Compound	Space group	System	Theory	Remark	Result
Sn3Si2	R-3m	-	DFT-r2SCAN	-	volume 28.7 Å³ per atom
Ag2CuF4 (silver copper fluoride)	Cmce	-	PBEsol+SOC	-	net magnetic moment 0.14 μB per atom
Rb3TaTe4 (rubidium tantalum telluride)	I-43m	(001) plane strained biaxially by +3.6%, remaining dimensions unchanged	MS1	-	mean electron effective mass 0.90 electron masses
Sr-Ir-Pt-In compound Sr2IrPt3In4	P-4m2	P = 1.5 GPa	DFT-r2SCAN	doubtful: the k-mesh, or the interpolation on it, may be too coarse	lattice constant a 4.506 Å; lattice constant c 11.13 Å; shortest distance from Sr to its first shell of neighbours 3.418 Å; longest distance from Sr to its first shell of neighbours 3.688 Å